Relaxed structures from a DFT study of Sn on Ga's site at the As core of the perfect 60° dislocation in GaAs (F-43m)

They can include metastable forms and reference structures, such as a clean host or a free molecule. Learned potentials proposed many of the starting structures, and made any amorphous part.

The defect in the dipole's cell (As288Ga287Sn, net moment 0.9 μB), relaxed in r2SCAN:
576
Lattice="18.9511 -19.7375 -0.8986 22.6495 19.7375 0.508 0 0 16.0337" pbc="T T T"
As 24.825 -0.431 -0.231
As 23.02 -3.708 0.008
Ga 18.353 -2.885 -0.001
Ga 25.327 -2.868 0.009
Ga 23.185 -6.171 0.139
As 16.118 -3.767 0.091
As 20.643 -16.859 0.21
Ga 23.018 -16.022 0.208
As 23.187 -13.557 0.235
As 25.606 -10.273 0.229
Ga 20.929 -9.454 0.221
As 20.878 -6.993 0.162
As 27.959 -6.918 0.203
Ga 16.274 -6.211 0.225
As 30.342 -3.434 0.183
Ga 16.123 -16.035 0.268
As 16.276 -13.581 0.327
Ga 25.548 -12.761 0.253
Ga 18.579 -12.743 0.266
As 18.625 -10.287 0.267
Ga 27.951 -9.434 0.269
Ga 30.302 -5.985 0.275
Ga 14.069 -9.486 0.387
As 14.014 -7.061 0.392
Ga 11.634 -3.066 0.419
As 11.785 -10.291 0.513
Ga 32.879 -2.737 0.496
As 11.028 -0.693 0.454
Ga 9.468 -6.387 0.624
As 7.156 -7.056 0.728
As 9.453 -4.003 0.747
As 40.428 -0.435 0.664
As 33.512 -0.317 0.731
Ga 35.919 0.444 0.687
As 36.464 2.868 0.837
Ga 5.16 -2.862 0.881
Ga 32.137 3.966 1.01
Ga 34.444 7.039 0.962
As 5.682 -0.44 1.079
Ga 8.085 0.337 1.083
Ga 1.194 0.444 1.05
As 8.803 2.743 1.139
As 32.131 6.357 1.064
As 29.9 3.113 1.156
Ga 27.563 7.076 1.248
Ga 29.812 10.274 1.168
Ga 11.322 3.477 1.302
As 11.31 6.018 1.253
Ga 13.654 6.932 1.335
As 13.658 9.45 1.277
As 27.52 9.495 1.263
Ga 25.329 13.588 1.345
Ga 25.452 3.742 1.413
As 18.412 6.158 1.412
As 25.315 6.188 1.356
Ga 20.719 6.986 1.407
As 20.672 9.446 1.38
Ga 16.005 10.276 1.352
Ga 22.976 10.283 1.355
As 23.027 12.739 1.384
As 16.065 12.762 1.356
Ga 18.425 13.559 1.4
As 25.496 16.04 1.424
As 16.266 2.846 1.474
As 23.215 2.861 1.506
Ga 18.574 3.696 1.496
As 18.623 16.022 1.46
Ga 20.995 16.866 1.469
As 14.507 -0.555 1.648
As 21.368 -0.44 1.749
Ga 16.73 0.409 1.677
Ga 23.625 0.422 1.731
As 28.276 -0.356 1.773
As 19.528 -3.718 2.025
Ga 21.804 -2.88 1.984
Ga 30.277 0.895 2.049
As 26.608 -3.654 2.057
Ga 14.947 -2.981 2.084
Ga 28.955 -2.766 2.119
Ga 19.534 -16.023 2.223
Ga 22.037 -12.733 2.241
As 22.093 -10.268 2.228
Ga 24.423 -9.451 2.223
As 17.426 -7.019 2.231
As 24.391 -6.976 2.159
Ga 19.704 -6.175 2.158
Ga 26.718 -6.132 2.183
As 17.201 -16.882 2.259
As 19.709 -13.564 2.263
Ga 15.18 -12.732 2.346
As 29.118 -10.31 2.293
Ga 17.485 -9.466 2.277
As 31.478 -6.884 2.31
As 15.2 -10.296 2.376
Ga 12.87 -6.277 2.415
As 12.749 -3.86 2.406
Ga 10.639 -9.527 2.542
Ga 33.856 -6.118 2.456
As 34.02 -3.637 2.506
As 10.613 -7.128 2.601
Ga 36.453 -2.861 2.571
As 36.977 -0.431 2.68
Ga 39.354 0.421 2.677
Ga 6.07 -6.212 2.758
Ga 8.45 -3.102 2.799
Ga 32.573 0.724 2.777
As 6.151 -3.78 2.859
Ga 35.462 3.785 2.862
As 35.54 6.209 2.945
As 2.264 -0.414 3.05
As 33.171 3.082 2.982
As 9.021 -0.729 3.105
Ga 4.635 0.442 3.087
As 5.197 2.866 3.108
Ga 7.639 3.626 3.143
Ga 30.996 7.113 3.093
As 30.965 9.515 3.149
Ga 28.765 3.906 3.176
As 7.756 6.116 3.161
As 28.717 6.314 3.236
Ga 10.132 6.904 3.239
As 12.67 2.72 3.314
Ga 12.488 10.327 3.262
Ga 26.394 10.306 3.284
As 26.423 12.742 3.332
As 26.601 2.914 3.423
Ga 14.995 3.649 3.434
As 14.882 6.129 3.36
As 21.887 6.162 3.416
Ga 17.212 6.972 3.403
Ga 24.166 7.008 3.365
As 17.182 9.446 3.365
As 24.114 9.457 3.352
Ga 19.512 10.266 3.384
As 19.572 12.731 3.401
Ga 21.9 13.566 3.398
Ga 24.428 16.89 3.445
Ga 13.13 0.259 3.473
As 19.774 2.86 3.526
Ga 22.049 3.706 3.496
As 22.096 16.024 3.464
As 17.915 -0.444 3.729
Ga 20.175 0.415 3.717
Ga 27.049 0.498 3.726
As 24.824 -0.43 3.778
As 23.02 -3.708 4.017
Ga 18.347 -2.882 4.006
Ga 25.326 -2.867 4.018
Ga 23.184 -6.171 4.147
As 16.113 -3.764 4.107
As 20.643 -16.859 4.219
Ga 23.018 -16.023 4.217
As 23.187 -13.557 4.244
As 25.606 -10.273 4.237
Ga 20.928 -9.453 4.23
As 20.877 -6.992 4.171
As 27.959 -6.916 4.212
Ga 16.273 -6.207 4.237
As 30.342 -3.434 4.191
Ga 16.122 -16.035 4.277
As 16.276 -13.581 4.336
Ga 25.549 -12.762 4.26
Ga 18.579 -12.742 4.275
As 18.625 -10.287 4.276
Ga 27.951 -9.432 4.278
Ga 30.302 -5.985 4.284
Ga 14.069 -9.485 4.396
As 14.014 -7.061 4.402
Ga 11.639 -3.021 4.43
As 11.118 -0.649 4.395
As 11.785 -10.291 4.523
Ga 32.88 -2.737 4.505
Ga 9.472 -6.375 4.633
As 7.16 -7.051 4.737
As 40.428 -0.435 4.673
As 33.513 -0.317 4.74
Ga 35.919 0.444 4.695
As 9.468 -3.991 4.757
As 36.464 2.868 4.846
Ga 5.164 -2.857 4.89
Ga 32.137 3.967 5.019
Ga 34.444 7.039 4.971
As 5.702 -0.44 5.087
Ga 8.119 0.339 5.092
Ga 1.194 0.443 5.061
As 8.816 2.747 5.146
As 32.131 6.357 5.073
As 29.9 3.113 5.164
Ga 29.814 10.278 5.176
Ga 11.348 3.463 5.281
As 11.313 6.01 5.258
Ga 13.65 6.932 5.34
Ga 27.564 7.078 5.257
As 13.658 9.45 5.285
As 27.522 9.497 5.272
Ga 25.452 3.744 5.422
As 18.409 6.155 5.42
As 25.316 6.189 5.365
Ga 20.716 6.985 5.415
As 20.671 9.445 5.388
Ga 16.004 10.275 5.361
Ga 22.975 10.282 5.364
As 23.027 12.739 5.392
As 16.065 12.762 5.365
Ga 18.425 13.559 5.408
Ga 25.33 13.589 5.353
As 25.5 16.041 5.433
As 16.257 2.84 5.476
As 23.216 2.862 5.515
Ga 18.562 3.692 5.503
As 18.623 16.022 5.469
Ga 20.995 16.866 5.479
As 14.451 -0.541 5.555
Ga 16.68 0.395 5.677
Ga 23.627 0.423 5.741
As 21.37 -0.44 5.759
As 28.277 -0.356 5.781
As 19.525 -3.716 6.033
Ga 21.802 -2.881 5.992
As 26.608 -3.653 6.065
Ga 14.931 -2.932 6.083
Ga 28.955 -2.765 6.127
Ga 30.278 0.895 6.057
Ga 19.533 -16.023 6.231
Ga 22.037 -12.733 6.248
As 22.093 -10.268 6.236
Ga 24.423 -9.451 6.231
As 17.426 -7.018 6.24
As 24.391 -6.976 6.167
Ga 19.703 -6.172 6.167
Ga 26.718 -6.132 6.191
As 17.2 -16.882 6.267
As 19.709 -13.565 6.271
As 29.118 -10.311 6.3
Ga 17.485 -9.465 6.286
As 31.478 -6.884 6.318
Ga 15.18 -12.732 6.355
As 15.2 -10.296 6.385
Ga 12.87 -6.268 6.422
As 12.749 -3.853 6.409
Ga 10.639 -9.524 6.55
Ga 33.856 -6.118 6.464
As 34.019 -3.637 6.515
As 10.614 -7.124 6.609
Ga 36.453 -2.861 6.58
As 36.977 -0.431 6.689
Ga 39.353 0.421 6.686
Ga 6.073 -6.208 6.766
Ga 8.457 -3.095 6.804
Ga 32.573 0.724 6.786
As 6.157 -3.776 6.867
Ga 35.462 3.785 6.871
As 33.171 3.082 6.991
As 35.54 6.209 6.954
As 9.045 -0.726 7.112
As 2.27 -0.414 7.058
Ga 4.644 0.439 7.09
As 5.2 2.866 7.115
Ga 7.643 3.626 7.145
Ga 30.996 7.114 7.101
Ga 28.766 3.907 7.185
As 7.757 6.116 7.169
As 28.718 6.315 7.244
Ga 10.134 6.902 7.24
As 30.965 9.517 7.158
As 12.668 2.714 7.314
Ga 12.488 10.327 7.269
Ga 26.394 10.308 7.292
As 26.425 12.743 7.34
Ga 13.139 0.246 7.425
As 26.601 2.915 7.431
Ga 14.988 3.645 7.434
As 14.88 6.128 7.366
As 21.886 6.161 7.424
Ga 17.209 6.971 7.41
Ga 24.165 7.008 7.373
As 17.182 9.446 7.373
As 24.114 9.457 7.36
Ga 19.511 10.266 7.393
As 19.573 12.731 7.409
Ga 21.901 13.566 7.407
As 19.77 2.86 7.531
Ga 22.046 3.706 7.504
As 22.097 16.024 7.472
Ga 24.43 16.891 7.453
As 17.902 -0.444 7.725
Ga 20.164 0.414 7.72
Ga 27.051 0.498 7.734
As 24.827 -0.431 7.786
As 23.021 -3.708 8.024
Ga 18.341 -2.879 8.013
Ga 25.327 -2.868 8.026
As 16.105 -3.755 8.101
As 20.643 -16.859 8.226
Ga 23.018 -16.023 8.222
As 25.606 -10.272 8.245
Ga 20.929 -9.453 8.238
As 20.878 -6.992 8.178
As 27.959 -6.916 8.22
Ga 16.269 -6.199 8.24
Ga 23.185 -6.171 8.155
As 30.342 -3.433 8.199
Ga 16.122 -16.035 8.285
As 16.276 -13.581 8.344
As 23.187 -13.557 8.251
Ga 25.548 -12.761 8.266
Ga 18.579 -12.743 8.282
As 18.626 -10.288 8.283
Ga 27.951 -9.432 8.284
Ga 30.302 -5.984 8.292
Ga 14.069 -9.483 8.404
As 14.013 -7.059 8.408
Ga 11.643 -3.017 8.433
As 11.14 -0.641 8.4
As 11.786 -10.29 8.53
Ga 32.879 -2.736 8.513
Ga 9.474 -6.371 8.64
As 7.162 -7.049 8.745
As 40.429 -0.435 8.681
As 33.512 -0.316 8.748
Ga 35.918 0.444 8.703
As 9.472 -3.987 8.764
Ga 5.167 -2.856 8.896
As 36.464 2.868 8.854
Ga 32.138 3.967 9.027
Ga 34.444 7.04 8.979
As 5.708 -0.439 9.095
Ga 8.129 0.339 9.09
Ga 1.195 0.443 9.066
As 32.131 6.357 9.081
As 8.815 2.749 9.152
As 29.901 3.113 9.173
Ga 29.815 10.28 9.184
Ga 11.343 3.47 9.269
As 11.312 6.014 9.263
Ga 13.65 6.931 9.345
Ga 27.564 7.078 9.265
As 13.658 9.449 9.293
As 27.523 9.498 9.28
Ga 25.452 3.744 9.43
As 18.408 6.154 9.427
As 25.316 6.189 9.373
Ga 20.716 6.985 9.423
As 20.671 9.445 9.396
Ga 16.004 10.275 9.368
Ga 22.975 10.283 9.372
As 23.028 12.739 9.4
As 16.065 12.761 9.373
Ga 18.425 13.559 9.416
Ga 25.331 13.59 9.361
As 25.502 16.042 9.441
As 14.452 -0.547 9.535
As 16.256 2.839 9.479
As 23.215 2.862 9.522
Ga 18.562 3.691 9.511
As 18.623 16.022 9.477
Ga 20.995 16.866 9.486
Ga 16.679 0.395 9.679
Ga 23.627 0.422 9.746
As 21.371 -0.441 9.76
As 28.277 -0.356 9.79
As 19.526 -3.718 10.036
Ga 21.802 -2.881 9.998
As 26.608 -3.654 10.073
Ga 14.933 -2.934 10.085
Ga 28.955 -2.766 10.136
Ga 30.278 0.895 10.067
Ga 19.534 -16.023 10.239
As 22.093 -10.268 10.244
Ga 24.423 -9.451 10.239
As 17.426 -7.02 10.24
As 24.391 -6.976 10.175
Ga 19.703 -6.173 10.173
Ga 26.718 -6.132 10.2
As 17.201 -16.882 10.276
As 19.709 -13.565 10.279
Ga 22.037 -12.733 10.256
As 29.118 -10.309 10.307
Ga 17.485 -9.467 10.291
As 31.478 -6.883 10.326
Ga 15.18 -12.731 10.363
As 15.199 -10.296 10.393
Ga 12.87 -6.269 10.43
As 12.751 -3.853 10.414
Ga 33.856 -6.118 10.472
As 34.02 -3.637 10.523
Ga 10.639 -9.524 10.557
As 10.614 -7.124 10.616
Ga 36.453 -2.861 10.588
As 36.977 -0.431 10.697
Ga 39.353 0.421 10.693
Ga 6.073 -6.208 10.773
Ga 8.459 -3.096 10.811
Ga 32.573 0.724 10.794
As 6.158 -3.775 10.875
Ga 35.462 3.785 10.879
As 33.171 3.082 10.999
As 35.54 6.209 10.962
As 9.044 -0.725 11.12
As 2.268 -0.414 11.065
Ga 4.642 0.439 11.093
As 5.197 2.866 11.122
Ga 7.637 3.629 11.146
Ga 30.996 7.114 11.109
Ga 28.765 3.907 11.193
As 7.756 6.117 11.176
Ga 10.131 6.906 11.243
As 30.965 9.517 11.165
As 12.662 2.727 11.307
As 28.717 6.315 11.252
Ga 12.488 10.327 11.276
Ga 26.395 10.308 11.3
As 26.425 12.744 11.348
Ga 13.091 0.26 11.353
As 26.601 2.915 11.439
Ga 14.991 3.645 11.437
As 14.88 6.126 11.373
As 21.886 6.161 11.432
Ga 17.211 6.97 11.417
Ga 24.165 7.008 11.381
As 17.182 9.445 11.381
As 24.114 9.457 11.368
Ga 19.511 10.265 11.4
As 19.572 12.73 11.417
Ga 21.9 13.566 11.414
As 19.772 2.858 11.538
Ga 22.047 3.706 11.511
As 22.096 16.024 11.48
Ga 24.429 16.891 11.459
As 17.916 -0.448 11.722
Ga 20.176 0.413 11.724
Ga 27.049 0.498 11.742
As 24.825 -0.431 11.794
As 23.02 -3.708 12.032
Ga 18.348 -2.884 12.02
Ga 25.326 -2.868 12.034
As 16.115 -3.772 12.097
As 20.643 -16.859 12.235
Ga 23.018 -16.022 12.231
Ga 20.928 -9.453 12.246
As 20.877 -6.992 12.186
As 27.959 -6.918 12.229
Ga 16.275 -6.212 12.245
Ga 23.184 -6.171 12.164
As 30.343 -3.434 12.208
Ga 16.123 -16.035 12.293
As 23.187 -13.557 12.26
Ga 25.548 -12.761 12.275
Ga 18.579 -12.742 12.291
As 18.625 -10.287 12.291
As 25.606 -10.272 12.254
Ga 27.951 -9.434 12.294
Ga 30.302 -5.985 12.301
As 16.276 -13.581 12.352
Ga 14.068 -9.484 12.413
As 14.013 -7.059 12.416
Ga 11.645 -3.02 12.434
As 11.142 -0.641 12.408
As 11.785 -10.291 12.538
Ga 32.88 -2.737 12.522
Ga 9.474 -6.374 12.647
As 40.428 -0.435 12.689
Ga 35.919 0.444 12.712
As 7.162 -7.05 12.753
As 9.473 -3.989 12.771
As 33.513 -0.317 12.757
Ga 5.162 -2.86 12.903
As 36.464 2.868 12.863
Ga 32.137 3.967 13.036
Ga 34.444 7.039 12.988
As 5.697 -0.441 13.102
Ga 8.109 0.341 13.084
Ga 1.194 0.444 13.073
As 32.131 6.357 13.089
As 8.801 2.749 13.16
As 29.901 3.113 13.181
Ga 11.313 3.48 13.246
Ga 29.815 10.279 13.192
As 11.31 6.021 13.269
Ga 27.564 7.078 13.273
As 13.659 9.45 13.301
As 27.523 9.498 13.288
As 14.518 -0.608 13.427
Ga 25.452 3.743 13.438
As 18.409 6.153 13.435
As 25.316 6.189 13.381
Ga 13.653 6.933 13.35
Ga 20.716 6.983 13.431
As 20.671 9.444 13.404
Ga 16.005 10.276 13.376
Ga 22.975 10.282 13.38
As 23.027 12.738 13.408
As 16.065 12.762 13.381
Ga 18.425 13.559 13.424
Ga 25.329 13.589 13.369
As 25.498 16.041 13.448
As 16.258 2.833 13.485
As 23.216 2.861 13.531
Ga 18.567 3.689 13.519
As 18.623 16.022 13.485
Ga 20.995 16.866 13.494
Ga 16.72 0.393 13.684
As 21.369 -0.44 13.771
As 28.276 -0.356 13.798
Ga 23.626 0.422 13.756
As 19.527 -3.718 14.047
Ga 21.804 -2.881 14.008
As 26.608 -3.654 14.081
Ga 14.957 -2.985 14.095
Ga 28.955 -2.766 14.144
Ga 30.277 0.895 14.074
Ga 19.534 -16.023 14.247
Ga 24.423 -9.451 14.248
As 24.391 -6.976 14.184
Ga 19.704 -6.175 14.183
Ga 26.718 -6.133 14.208
As 17.201 -16.882 14.284
As 19.709 -13.564 14.288
Ga 22.037 -12.733 14.265
As 22.093 -10.268 14.252
As 29.118 -10.313 14.317
Ga 17.485 -9.466 14.301
As 17.426 -7.019 14.252
As 31.478 -6.885 14.335
Ga 15.18 -12.732 14.371
As 15.2 -10.297 14.401
Ga 12.87 -6.273 14.44
As 12.751 -3.852 14.42
Ga 33.856 -6.119 14.481
As 34.02 -3.637 14.532
Ga 10.64 -9.526 14.565
As 10.613 -7.126 14.624
Ga 36.453 -2.862 14.596
As 36.977 -0.431 14.705
Ga 39.354 0.421 14.702
Ga 6.068 -6.215 14.782
Ga 8.445 -3.114 14.815
Ga 32.573 0.724 14.802
As 6.145 -3.783 14.883
Ga 35.462 3.785 14.887
As 33.171 3.082 15.008
As 35.54 6.209 14.97
As 8.992 -0.737 15.126
As 2.265 -0.413 15.072
Ga 4.636 0.442 15.102
As 5.197 2.867 15.132
Ga 30.996 7.114 15.117
Ga 7.638 3.63 15.164
Ga 28.765 3.907 15.201
As 7.755 6.117 15.186
As 30.965 9.516 15.174
As 12.661 2.844 15.327
As 28.717 6.315 15.261
Ga 10.131 6.9 15.258
Ga 12.488 10.326 15.286
Ga 26.393 10.305 15.308
As 26.601 2.914 15.448
As 14.888 6.144 15.383
As 21.886 6.161 15.441
Ga 17.22 6.979 15.427
Ga 24.165 7.007 15.389
As 17.185 9.451 15.389
As 24.113 9.456 15.376
Ga 19.514 10.269 15.409
As 19.573 12.732 15.426
As 26.421 12.74 15.357
Ga 21.901 13.567 15.423
Sn 13.171 0.241 15.453
As 19.773 2.859 15.548
Ga 15.04 3.672 15.456
Ga 22.049 3.705 15.52
As 22.096 16.024 15.488
Ga 24.428 16.891 15.468
As 17.91 -0.448 15.743
Ga 20.173 0.414 15.736
Ga 27.049 0.498 15.751
